Computed values

Calculations on the reaction Cl* + SiMe3(NMe2) → NMe2* + SiMe3Cl (SiMe3(NMe2) = (dimethylamino)trimethylsilane) on α-cristobalite SiO<sub>2</sub>(101) slab terminated with chlorine at 4.9 atoms/nm² (cell footprint 1.63 nm², gas pressure set to 10 Pa) with transition-state theory on optB88-vdW//r2SCAN+rVV10 (remark: r2SCAN+rVV10 missed its lab check on sticking probabilities) yield a log10(net TOF / s⁻¹) at 150 °C, without competing reactions of -17.3, a log10(net TOF / s⁻¹) at 250 °C, without competing reactions of -14.7, a log10(net TOF / s⁻¹) at 350 °C, without competing reactions of -12.8 and a log10(net TOF / s⁻¹) at 450 °C, without competing reactions of -11.5.